Within r2SCAN, BaPd2Al [R-3m] is found to have a lattice constant a of 4.381 Å and a lattice constant c of 17.15 Å.
Within r2SCAN, a Bi substitutional on As (next to 3 Ga and 1 In) in ordered In0.5Ga0.5As [Pmm2] (1/12 substitution) is found to have a lattice constant a of 4.200 Å, a lattice constant b of 12.65 Å, a lattice constant c of 5.924 Å, a mean distance from the doped site to its 4 nearest neighbours of 2.719 Å and a change in volume per atom of 2.849 %.
Within r2SCAN, Ag2CdSnS3Se [Cm] is found to have a lattice constant a of 8.259 Å, a lattice constant b of 8.146 Å and a lattice constant c of 7.295 Å.
Within r2SCAN, a Ba substitutional on Na in NaBiF6 (sodium hexafluorobismuthate) [R-3] (1/4 substitution) is found to have a lattice constant a of 5.337 Å, a lattice constant c of 16.23 Å, a mean distance from the doped site to its 6 nearest neighbours of 2.602 Å and a change in volume per atom of 6.721 %.
Ge substituting for O in ferroelectric LiTaO3 [R3c] (1 in 24) was studied in HSE06, where its lattice constant a equals 5.233 Å, its lattice constant c equals 13.91 Å and its change in volume per atom equals 4.805 %.
An In substitutional on Si (next to 4 Nb, 9 Si and 1 Ti) in TiNb2Si6 [C222] (1/24 substitution) was studied in r2SCAN, where its lattice constant a equals 4.789 Å, its lattice constant b equals 8.330 Å, its lattice constant c equals 6.612 Å, its mean distance from the doped site to its 14 nearest neighbours equals 2.904 Å and its change in volume per atom equals 1.929 %.
Within r2SCAN, Ni substituting for Ge (site 1 of 2) in Ge [P43212] (1 in 48) is found to have a lattice constant a of 5.938 Å, a lattice constant c of 7.091 Å, a mean distance from the doped site to its 4 nearest neighbours of 2.347 Å and a change in volume per atom of -0.728 %.
Pb substituting for Si in FeSi [Pm-3m] (1 in 16) was studied in r2SCAN, where its lattice constant a equals 2.766 Å, its mean distance from the doped site to its 8 nearest neighbours equals 2.499 Å and its change in volume per atom equals 4.279 %.
Ge substituting for Si (4-fold site) in Co3Si7 [Im-3m] (7.14% Ge) was studied in HSE06, where its lattice constant a equals 7.895 Å, its mean distance from the doped site to its 4 nearest neighbours equals 2.367 Å and its change in volume per atom equals 1.007 %.
Nb5Se2 [I4/mmm] was studied in r2SCAN+D3(BJ), where its lattice constant a equals 3.354 Å, its lattice constant c equals 23.20 Å, its density equals 7.925 g/cm³, its mean distance to the nearest neighbour equals 2.732 Å and its mean spacing of the layers equals 11.60 Å.
Within r2SCAN, a Sn substitutional on Ru in Ba3ZrRu2O9 [P63/mmc] (1/4 substitution) is found to have a lattice constant a of 5.838 Å, a lattice constant c of 14.42 Å, a mean distance from the doped site to its 6 nearest neighbours of 2.061 Å and a change in volume per atom of 2.273 %.
ZrVB4 [P6/mmm] was studied in r2SCAN, where its lattice constant a equals 3.078 Å and its lattice constant c equals 6.582 Å.
Within HSE06, a N substitutional on C (3-fold site) in ZnC4H4O4 [C2] (1/16 substitution) is found to have a lattice constant a of 7.551 Å, a lattice constant b of 6.291 Å, a lattice constant c of 6.393 Å, a mean distance from the doped site to its 2 nearest neighbours of 1.299 Å and a change in volume per atom of -0.648 %.
CuSbSeTe [C2/m] was studied in rev-vdW-DF2, where its lattice constant a equals 7.225 Å, its lattice constant b equals 4.178 Å, its lattice constant c equals 13.94 Å, its density equals 6.281 g/cm³, its mean distance to the nearest neighbour equals 2.706 Å and its mean distance from Se to its 3 nearest neighbours equals 2.809 Å.
4H-zinc sulfide was studied in r2SCAN, where its lattice constant a equals 3.808 Å and its lattice constant c equals 12.47 Å. As measured, it has a = 3.82, c = 12.48 Å (4H).
Within r2SCAN, a Hg substitutional on Al (site 3 of 3) in Ga4Al3P4As3 [Cm] (1/9 substitution) is found to have a lattice constant a of 17.23 Å, a lattice constant b of 3.910 Å, a lattice constant c of 9.670 Å, a mean distance from the doped site to its 4 nearest neighbours of 2.572 Å and a change in volume per atom of 0.865 %.
Within r2SCAN, ordered LaRuSn0.5Si0.5 [P4mm] is found to have a lattice constant a of 4.420 Å, a lattice constant c of 7.172 Å, a density of 7.429 g/cm³, a mean distance to the nearest neighbour of 2.712 Å and a mean distance from Sn to its 4 nearest neighbours of 2.682 Å.
A Nb substitutional on Te in AuCuTeSe3 [P21/m] (1/4 substitution) was studied in r2SCAN, where its lattice constant a equals 4.286 Å, its lattice constant b equals 7.868 Å, its lattice constant c equals 8.710 Å, its mean distance from the doped site to its 3 nearest neighbours equals 2.513 Å and its change in volume per atom equals -1.111 %.
Within r2SCAN, KCuH2 [C2/m] is found to have a lattice constant a of 11.12 Å, a lattice constant b of 4.625 Å and a lattice constant c of 5.664 Å.
Within r2SCAN, a Rh substitutional on Cu in CsCl-type PdCu (1/16 substitution) is found to have a lattice constant a of 2.991 Å, a mean distance from the doped site to its 8 nearest neighbours of 2.628 Å and a change in volume per atom of 0.731 %.
Sc2Co3Cu4 [Fmmm] was studied in r2SCAN, where its lattice constant a equals 4.648 Å, its lattice constant b equals 8.238 Å, its lattice constant c equals 12.51 Å, its density equals 7.224 g/cm³, its mean distance to the nearest neighbour equals 2.454 Å and its mean distance from Cu to its 13 nearest neighbours equals 2.725 Å.
An I substitutional on S (site 1 of 2) in Cu2ZnGeS2Se2 [Pmn21] (12.5% I substitution) was studied in r2SCAN, where its lattice constant a equals 7.739 Å, its lattice constant b equals 6.748 Å, its lattice constant c equals 6.396 Å, its mean distance from the doped site to its 4 nearest neighbours equals 2.704 Å and its change in volume per atom equals 3.853 %.
Bi substituting for Ge in Na2GeHfSe4 [P2/m] (1 in 4) was studied in r2SCAN, where its lattice constant a equals 7.007 Å, its lattice constant b equals 3.939 Å, its lattice constant c equals 7.204 Å, its mean distance from the doped site to its 6 nearest neighbours equals 2.887 Å and its change in volume per atom equals 1.371 %.
Within PBEsol, CaLa2ZrO6 [R3] is found to have a lattice constant a of 5.897 Å and a lattice constant c of 14.70 Å.